Calculated properties

Mo3 S2 Se6 Sn1 in P3m1
functional: DFT-LDA
electronic DOS in a window of about ±0.4 eV centered on the Fermi energy: 0.191 states/eV per atom